Simulation summary

Al₂RhZr in P4/mmm, Ga replacing Al, 1 in every 16 substituted; r2SCAN+SOC; substitutional energy 0.34 eV
CuPd₂Sn₄ in R3̄m, (101̄1) surface, d_slab = 11.0 Å; DFT (PBEsol); vacuum work function 4.38 eV
Ru₃Ta in C2/m, neutral Ta vacancy defect, calculated in a cell of 32 atoms; SCAN+rVV10; D(E) averaged from about 0.4 eV below to about 0.4 eV above EF 1.069 states/eV per atom
BaLaNbO₆Zn in P1; DFT (PBEsol); calculated largest eigenvalue gap in the neighborhood of the Fermi level 3.198 eV; calculated highest occupied to lowest unoccupied eigenvalue gap 3.198 eV
LiBaGaP2 in C2/m, (100) surface, 10.8 Å film; HISS+SOC (remark: doubtful: it includes the strain energy of another functional's geometry); specific surface energy 0.95 J m-2
YTaN2O in Pmc21; DFT (PBEsol); lowest ω_opt(Γ) (< 0 if imaginary) 83.05 cm^-1
La3BiO3 in C2/m; MACE-MPA-0 (machine-learned potential); bulk modulus K 73 GPa
AgTiZr in I4mm, (110) surface, d_slab = 8.7 Å; hybrid DFT (HSE06); D(E) averaged from about 0.2 eV below to about 0.2 eV above EF 1.034 states/eV per atom